Simulation summary

1. SnCuAu4Mg2 in R-3m: r2SCAN+SOC DOS within ~0.2 eV of EF 0.279 states/eV per atom
2. InGa5S6 in P3m1, Sn substituting for In, 1 in 4: HSE06+D3(BJ) (remark: doubtful: it includes the strain energy of another functional's geometry) substitutional energy 1.68 eV
3. SrAu2AgGe, (010) film, about 9 Å thick ({100} on the underlying tetragonal axes), with Sn for the outermost Ge: r2SCAN meta-GGA work function 3.67 eV
4. Hf3NbCN2 in Imm2, (100) surface, 11.1 Å film: optB88-vdW work function 3.48 eV
5. Y6PSe3S2 in C2/m: BEEF-vdW DOS within ~0.4 eV of EF 0.387 states/eV per atom
6. Au4Ca4ZrBa7 in Fmm2, dopants on nearby sites: r2SCAN meta-GGA DOS within ~0.4 eV of EF 0.978 states/eV per atom
7. Fe4Mn3 in R3m, Ru atom occupying a Fe lattice site (RuFe) (site 1 of 4), 6.25% Ru substitution: r2SCAN meta-GGA (remark: not the ground state; doubtful: the cells may be in different spin or electronic states, so their differences needn't come from the stated change) DOS within ~0.4 eV of EF 0.810 states/eV per atom
8. (10-10) CaBa5 surface in P-62m, 6.4 Å thick film: SevenNet-0 (machine-learned potential) (remark: doubtful: the cells may differ in a second way, such as a distortion that only some of them made, so their differences needn't come from the stated change) γ_surf 0.15 J/m2
9. Sn5Si7 in Pmm2: r2SCAN meta-GGA cell parameter a 4.158 angstrom, b 4.160 angstrom, unit cell dimension c 17.89 angstrom
10. In4NP3 in P3m1: HSE06 hybrid DFT calculated energy gap between occupied and unoccupied states 0.123 eV
11. Fr2As3 in Fmmm: DFT (PBEsol) heat of formation -0.37 eV atom⁻¹
12. TiZrGe2Te2 in P4mm, Hf atom occupying a Zr lattice site (HfZr), 1-in-4 replacement: DFT (PBEsol) cell parameter a 3.787 angstrom, unit cell dimension c 8.323 angstrom, ⟨dNN⟩ (dopant site, 9-fold coordination) 2.911 angstrom, change in cell volume per atom -0.224 %